{"compound": "Rb2SrCdI6", "space_group": "R-3, no. 148", "method": "r²SCAN+rVV10", "magnitude of the I quadrupole coupling constant [MHz]": 409, "highest nuclear quadrupole resonance frequency of iodine [MHz]": 123}
{"compound": "C10H8N6", "space_group": "P2_1/c, no. 14", "method": "r²SCAN+rVV10", "electron effective mass m* [m0]": 3.40}
{"compound": "Pd5Pt4Ag", "space_group": "P4/mmm, no. 123", "method": "r2SCAN", "Pd 4d electron count per atom (filled states)": 9.3, "normalized first moment of the occupied Pd 4d projected density of states about E_F [eV]": -2.64, "Pt 5d electron count per atom (filled states)": 8.9, "normalized first moment of the occupied Pt 5d projected density of states about E_F [eV]": -3.11, "Ag 4d electron count per atom (filled states)": 9.8, "normalized first moment of the occupied Ag 4d projected density of states about E_F [eV]": -4.29}
{"compound": "Ba2IrPt3Sn4", "space_group": "P-4m2", "method": "r2SCAN", "g(E_F) [per eV per atom]": 0.56}
{"compound": "C8H14INO2Si", "space_group": "P2_1, no. 4", "method": "r²SCAN+rVV10", "mean atoms-in-molecules (AIM) basin volume for N [Å^3]": 10.5, "mean atoms-in-molecules (AIM) basin volume for H [Å^3]": 6.5, "mean atoms-in-molecules (AIM) basin volume for Si [Å^3]": 4.7, "mean atoms-in-molecules (AIM) basin volume for C [Å^3]": 9.7, "mean atoms-in-molecules (AIM) basin volume for O [Å^3]": 17.3, "mean atoms-in-molecules (AIM) basin volume for I [Å^3]": 54.4}
{"compound": "Pd8Si2As", "space_group": "C2/m, no. 12", "method": "r2SCAN", "elastic constant C44 [GPa]": 71.6, "elastic constant C55 [GPa]": 30.3, "elastic constant C66 [GPa]": 60.3, "elastic constant C15 [GPa]": -16.7, "elastic constant C25 [GPa]": 5.2, "elastic constant C35 [GPa]": 3.3}
{"compound": "AgC2N5", "space_group": "P21/c", "method": "r²SCAN+SOC", "VB spin splitting [meV]": 0.00, "valence-band linear Rashba/Dresselhaus spin-splitting coefficient [eV Å]": 0.00, "spin-splitting energy ΔE (CB) [meV]": 0.00, "spin-splitting strength α in the conduction band [eV Å]": 0.00}
{"compound": "Ca2Cu3ZnAl4", "space_group": "P-4m2, no. 115", "method": "r2SCAN", "magnitude of the Zn quadrupole coupling constant [MHz]": 3.71, "highest nuclear quadrupole resonance frequency of zinc [MHz]": 1.11}
{"compound": "Hf3Zr7Ga3Sb3", "space_group": "P-62m, no. 189", "method": "r2SCAN", "400–700 nm absorption cross section per volume of a sphere in water in the small-particle limit [μm²/μm³]": 15, "700–1350 nm absorption cross section per volume of a sphere in water in the small-particle limit [μm²/μm³]": 4.7}
{"compound": "Hf3AuN", "space_group": "Cmcm, no. 63", "method": "r2SCAN", "interband imaginary permittivity ε″ at 0.5 eV": 30, "interband imaginary permittivity ε″ at 0.75 eV": 25, "interband imaginary permittivity ε″ at 1 eV": 28, "interband imaginary permittivity ε″ at 1.25 eV": 24, "interband imaginary permittivity ε″ at 1.5 eV": 18, "interband imaginary permittivity ε″ at 2 eV": 19}
{"compound": "CeAg3Br2Cl6", "space_group": "C2/m, no. 12", "method": "r²SCAN+rVV10", "mean atoms-in-molecules (AIM) basin volume for Ag [Å^3]": 18.2, "mean atoms-in-molecules (AIM) basin volume for Ce [Å^3]": 17.7, "mean atoms-in-molecules (AIM) basin volume for Br [Å^3]": 32.3, "mean atoms-in-molecules (AIM) basin volume for Cl [Å^3]": 28.7}
{"compound": "Nb2SiTe4", "space_group": "P2_1/c, no. 14", "method": "r²SCAN+rVV10", "atomic volume [Å³ per atom]": 25.8}
{"compound": "Sb2Te2O7", "space_group": "C2/m, no. 12", "method": "r²SCAN+rVV10", "nearest-neighbour Te–O distance [angstrom]": 1.89, "nearest-neighbour Sb–O distance [angstrom]": 2.06}
{"compound": "Mn2Pd4GaSb", "space_group": "R-3m, no. 166", "method": "r2SCAN", "energy width ΔE of the hyperbolic window [eV]": 0.00, "⟨ε_2^inter⟩ (800–2500 nm)": 35}
{"compound": "La4Y3ScSe8", "space_group": "R-3m", "method": "r²SCAN+rVV10", "mean atoms-in-molecules (AIM) basin volume for La [Å^3]": 23.7, "mean atoms-in-molecules (AIM) basin volume for Y [Å^3]": 15.8, "mean atoms-in-molecules (AIM) basin volume for Sc [Å^3]": 12.2, "mean atoms-in-molecules (AIM) basin volume for Se [Å^3]": 31.4}
{"compound": "Y2Fe3Ir", "space_group": "P6_3/mmc, no. 194", "method": "r2SCAN", "total magnetic moment per atom [μB per atom]": 1.14}
{"compound": "CoPdSn4", "space_group": "P4/mmm, no. 123", "method": "r2SCAN", "total magnetic moment per atom [μB per atom]": 0.00}
{"compound": "Sn6AsTe3S2", "space_group": "C2/m, no. 12", "method": "r²SCAN+rVV10", "mean Bader charge on tin atoms [e]": 0.81, "mean Bader charge on arsenic atoms [e]": -0.84, "mean Bader charge on tellurium atoms [e]": -0.66, "mean Bader charge on sulfur atoms [e]": -1.01}
{"compound": "La2Ni3RuP4", "space_group": "P-4m2, no. 115", "method": "r2SCAN", "elastic constant C11 [GPa]": 230, "elastic constant C12 [GPa]": 102, "elastic constant C13 [GPa]": 99.4, "elastic constant C33 [GPa]": 216, "elastic constant C44 [GPa]": 100, "elastic constant C66 [GPa]": 64.8}
{"compound": "SrFeNiP2", "space_group": "I-4m2, no. 119", "method": "r2SCAN", "nearest-neighbour Fe–P distance [angstrom]": 2.24, "nearest-neighbour Ni–P distance [angstrom]": 2.24, "nearest-neighbour Sr–P distance [angstrom]": 3.23}
{"compound": "La4SnAsTe2", "space_group": "P2/m, no. 10", "method": "r²SCAN+rVV10", "⟨ε_2^inter⟩ (800–2500 nm)": 4.6}
{"compound": "Hf4InSnB2", "space_group": "P-6m2, no. 187", "method": "r2SCAN", "g(E_F) [per eV per atom]": 0.39}
{"compound": "Sr2Al3", "space_group": "Fdd2, no. 43", "method": "r2SCAN", "free-carrier plasma energy without interband screening [eV]": 2.62, "minimum unscreened plasma energy over polarizations [eV]": 1.85, "lowest plasmon energy [eV]": 11.30, "localized surface plasmon resonance quality factor −ε_1/ε_2 at 633 nm": 0.41, "solar absorptance of an opaque sample [%]": 40, "T_lum (film thickness 10 nm) [%]": 29}
{"compound": "Rb2UPuS4", "space_group": "P2/m, no. 10", "method": "r²SCAN+rVV10", "formation enthalpy [eV per atom]": -1.86}